First-principles data

r²SCAN run on amorphous InGaZnO4 with a low mass density of 4.75 g cm⁻³, O atom (bonded to 1 In, 1 Ga and 1 Zn; 2.66 Å from the defect) at an O vacancy holding one H (charge -1; as H on metal; the missing O was bonded to 2 In and 1 Ga; nearest metals Ga at 1.9 Å, In at 2.0 Å, In at 2.2 Å, Zn at 3.3 Å and Zn at 3.4 Å) (remark: not checked against measurements; a learned potential made the glass; the structure isn't a minimum in HSE06; metals trap two of the electrons, and in HSE06 such forms are almost never as stable as charge +1; without the cell's charged background, about 0.2 eV higher per unit of positive charge; with the core hole its sign may differ) finished: O 1s binding energy shift in the initial-state approximation, relative to the O mean in the pristine film = -0.41 eV, initial-state O 1s core-level binding energy shift relative to the same atom in the defect-free structure = -0.17 eV